| compound | space group | case | method | result | experiment |
|---|---|---|---|---|---|
| Zn2GaO2N | Cmc2_1 | - | r2SCAN+rVV10 | formation enthalpy -1.35 eV atom⁻¹ | - |
| Y2Co7 | R-3m | - | r2SCAN | formation enthalpy -0.08 eV atom⁻¹ | - |
| Al5Sb3Te3 | Cm | - | r2SCAN | magnetization M 0.00 Bohr magnetons per atom | - |
| AsO2 | Pnma | - | r2SCAN+rVV10 | shear elastic modulus 23 GPa; modulus of elasticity 59 GPa | - |
| SrMoO3 | Imma | - | r2SCAN | mass per unit volume 6.09 g/cc; decomposition energy (negative if stable) -8 meV atom⁻¹; cohesion energy 5.83 eV atom⁻¹; density of states at the Fermi level 0.30 per eV per atom | SrMoO3 (perovskite, Pm-3m): density 6.12 g/cm³ (from unit-cell volume) |
| ThCo2Ni3 | Cmmm | - | r2SCAN | mass per unit volume 10.47 g/cc; decomposition energy (negative if stable) 18 meV atom⁻¹; cohesion energy 5.10 eV atom⁻¹; density of states at the Fermi level 0.80 per eV per atom | - |
| AgMg2GaS4 | I-42m | neutral Ag vacancy, under silver-rich conditions | r2SCAN+rVV10 | energy of formation 1.63 eV | - |
| Zr2Ge | I4/mcm | (211) surface | r2SCAN | surface energy γ 1.94 J/m2 | - |
| CaNi7Al16O32 | Cm | - | r2SCAN+U | B_0 203 GPa | - |
| TbSnGe | Cmcm | (010) surface | r2SCAN | r2SCAN molecular adsorption energy of H2 -0.16 eV | - |
| Ti2Se | Pnnm | - | r2SCAN+rVV10 | magnetization M 0.00 Bohr magnetons per atom | - |
| Nb7Zn6 | R-3m | (10-17) surface | r2SCAN | surface energy γ 2.17 J/m2 | - |